DFT results

| Crystal | Symmetry | Case | Functional | Calculated electronic band gap [eV] |
|---|---|---|---|---|
| Zn5Au2Pd | I4/mmm, tetragonal | at 8 GPa | OFR2 | 0.00 |
| AlSH | P-6m2 | - | HSE06 | 0.00 |